Simulation summary

amorphous InGaZnO4, Zn atom (bonded to 5 O; 3.13 Å from the defect) at interstitial H (charge +1; as a hydroxyl; nearest metals Ga at 2.5 Å, Ga at 2.6 Å, In at 2.6 Å, Ga at 2.9 Å and Zn at 3.1 Å) | r2SCAN (remark: not checked against measurements; a learned potential made the glass; without the cell's charged background, about 0.2 eV higher per unit of positive charge; with the core hole its sign may differ) | Zn 1s binding energy shift without final-state effects, relative to the Zn average in the defect-free film 0.34 eV | initial-state chemical shift of the Zn 1s XPS binding energy from the same atom's defect-free value 0.17 eV